We ran r2SCAN-L on BaZn2As2 (space group P-3m1) (+2% biaxial strain parallel to (0001), zero out-of-plane strain) and found that its onset of strong absorption (10 per μm) is 1.571 eV, its reflectance at 589 nm is 41.52 %, its refractive index at 589 nm is 3.945, its extinction coefficient at 589 nm is 1.590, its refractive index at 193 nm is 1.019 and its extinction coefficient at 193 nm is 2.138. We ran HSE06 on BaInCuS3 (space group Cmcm) and found that its onset of strong absorption (10 per μm) is 2.630 eV, its reflectance at 589 nm is 22.39 %, its refractive index at 589 nm is 2.779, its extinction coefficient at 589 nm is 0.205, its refractive index at 193 nm is 2.759 and its extinction coefficient at 193 nm is 1.622. We ran r2SCAN+rVV10 on CaAg2S2 (space group P-3m1) and found that its onset of strong absorption (10 per μm) is 3.250 eV, its reflectance at 589 nm is 21.86 %, its refractive index at 589 nm is 2.734, its extinction coefficient at 589 nm is 0.232, its refractive index at 193 nm is 2.131 and its extinction coefficient at 193 nm is 1.689. Experiment gives unstrained PbTe (rock salt, Fm-3m) a refractive index of 5.7 (300 K). When PbTe (lead telluride) (space group P63/mmc) (-2% [0001] uniaxial strain) is calculated with HSE06, the onset of strong absorption (10 per μm) is 1.895 eV, the reflectance at 589 nm is 51.40 %, the refractive index at 589 nm is 5.845, the extinction coefficient at 589 nm is 1.122, the refractive index at 193 nm is 0.844 and the extinction coefficient at 193 nm is 2.239. We ran mBJ on double perovskite strontium aluminum tantalate and found that its onset of strong absorption (10 per μm) is 5.625 eV, its reflectance at 589 nm is 10.45 %, its refractive index at 589 nm is 1.956, its extinction coefficient at 589 nm is 0.000, its refractive index at 193 nm is 2.174 and its extinction coefficient at 193 nm is 1.501. When TlYbF3 (space group Pm-3m) is calculated with PBEsol, the onset of strong absorption (10 per μm) is 4.476 eV, the reflectance at 589 nm is 9.345 %, the refractive index at 589 nm is 1.881, the extinction coefficient at 589 nm is 0.000, the refractive index at 193 nm is 2.058 and the extinction coefficient at 193 nm is 0.880. When Y6ScAlN8 (space group P2/m) is calculated with evGW@r2SCAN, the onset of strong absorption (10 per μm) is 1.826 eV, the reflectance at 589 nm is 28.66 %, the refractive index at 589 nm is 3.111, the extinction coefficient at 589 nm is 0.737, the refractive index at 193 nm is 2.578 and the extinction coefficient at 193 nm is 1.193. We ran DD-PBE0 on LaBiIn2O6 (space group Pmn21) and found that its onset of strong absorption (10 per μm) is 4.649 eV, its reflectance at 589 nm is 15.69 %, its refractive index at 589 nm is 2.312, its extinction coefficient at 589 nm is 0.000, its refractive index at 193 nm is 2.625 and its extinction coefficient at 193 nm is 1.266.